Computed values

compound, case, theory, remark, "minimum segregation energy over all sites, relative to the most stable bulk Mo site (negative if bound) [eV]"
C at the Σ13 (510)[001] symmetric tilt grain boundary in bcc Mo, 1.32 solute atoms per nm², RPBE, the same calculation in r2SCAN missed its lab check, -2.36